DFT results

Pb2Ge3 (#74) | PET-OMAD-S (machine-learned potential) | compression modulus 43 GPa